Crystal, Symmetry, Theory, Result
tetragonal GaPt6La2B, I4mm, r²SCAN, "ε″ (interband, 3 eV) 15; ε″ (interband, 5 eV) 6.8"
monoclinic SnPt2Se6, C2/m, r2SCAN+rVV10, ⟨q_Bader⟩(Pt) 0.19 e; ⟨q_Bader⟩(Sn) 1.34 e; ⟨q_Bader⟩(Se) -0.28 e
orthorhombic ZnBa2Se3, Pnma, r2SCAN+rVV10, zinc electric field gradient (V_zz) -2.62 ×10²¹ V/m²; asymmetry parameter of the electric field gradient at Zn 0.00; Zn quadrupolar coupling magnitude 7.74 MHz; highest nuclear quadrupole resonance frequency of zinc 2.32 MHz
tetragonal MoNb2Hf, P4/mmm, r²SCAN, hyperbolic window width 0.00 eV; avg. Im ε_inter for λ from 800 to 2500 nm 37
NbBe3, R-3m, r²SCAN, ΔE_f -0.26 eV atom⁻¹
Ti2Ni2SnSb, R3m, r²SCAN, cell volume per atom 17.2 A^3/atom
NiZr6Cl15, Im-3m, r²SCAN, rigidity modulus 20.8 GPa; E 51.5 GPa; Poisson's ratio 0.24; density ρ 3.49 g/cc; bulk modulus of elasticity 32.8 GPa; universal anisotropy 0.53
C11H17NO4, Cc, r2SCAN+rVV10, ⟨q_Bader⟩(C) 0.42 e; ⟨q_Bader⟩(H) 0.09 e; ⟨q_Bader⟩(O) -1.23 e; ⟨q_Bader⟩(N) -1.31 e
tetragonal AgSc2La, P4mm, r²SCAN, electron occupation of the 5d subshell per lanthanum atom 2.5; occupied La 5d band center relative to the Fermi level -1.07 eV; electron occupation of the 4f subshell per lanthanum atom 0.1; occupied La 4f band center relative to the Fermi level -0.77 eV; electron occupation of the 3d subshell per scandium atom 1.8; occupied Sc 3d band center relative to the Fermi level -0.95 eV
hexagonal Ga3PdMg3Si2, P-62m, r²SCAN, rigidity modulus 40.9 GPa; E 106 GPa; Poisson's ratio 0.29; density ρ 4.81 g/cc; bulk modulus of elasticity 84.8 GPa; universal anisotropy 0.00
monoclinic NpTlK2S4, P2/m, r2SCAN+rVV10, average electron effective mass 4.40 mₑ
orthorhombic Zn3Pd4Ti, Pmma, r²SCAN, Ti 3d projected DOS at the Fermi level (states/eV per Ti atom) 1.19; Pd 4d projected DOS at the Fermi level (states/eV per Pd atom) 0.15; Zn 3d projected DOS at the Fermi level (states/eV per Zn atom) 0.006
SrRh2Cu4, I4/mmm, r²SCAN, avg. Im ε_inter for λ from 800 to 2500 nm 36
tetragonal InCu2Y3, P4/mmm, r²SCAN, lightness in the CIE L*a*b* color space 73; redness (a*) 2; CIE 1976 b* coordinate -2; chroma C* 2
UFeSi, Pnma, r²SCAN, U 6d projected DOS at the Fermi level (states/eV per U atom) 0.27; U 5f projected DOS at the Fermi level (states/eV per U atom) 1.07; Fe 3d projected DOS at the Fermi level (states/eV per Fe atom) 0.48; Si 3p projected DOS at the Fermi level (states/eV per Si atom) 0.30
Cr6Ni16Si7, Fm-3m, r²SCAN, Cr 3d projected DOS at the Fermi level (states/eV per Cr atom) 0.65; Ni 3d projected DOS at the Fermi level (states/eV per Ni atom) 0.53; Si 3p projected DOS at the Fermi level (states/eV per Si atom) 0.30